First-principles data

PBEsol ΔSCF on r2SCAN+rVV10 geometries run on bare RuO2(110) finished: bulk O 1s BE (interior line, vs. E_F, calibrated to one measured peak) = 529.84 eV
PBEsol run on single Al adatom at a square-microfacet (A-type) step on the Ru(0001) surface finished: adatom energy at the step bottom relative to the terrace = -1.212 eV